Compound, System, Method, Remark, Atomic s spin population ρ_s in the PAW sphere [electrons], p contribution to the atom's net spin in its projector augmented-wave (PAW) sphere [electrons]
low-density a-InGaZnO4 model with ρ = 5.24 g·cm⁻³, "O atom (neighbours Ga at 1.87 Å (which has 3 O), Ga at 2.01 Å (5 O), In at 2.02 Å (4 O); 3.29 Å from the defect) at an O vacancy (charge +1; the missing O was bonded to 1 Ga and 3 Zn; nearest metals Ga at 1.8 Å, Zn at 2.5 Å, Zn at 2.5 Å, Zn at 2.7 Å and Zn at 3.7 Å)", HSE06 on r2SCAN geometries, a learned potential made the glass; this form is never the stable one in HSE06, 0.006, 0.042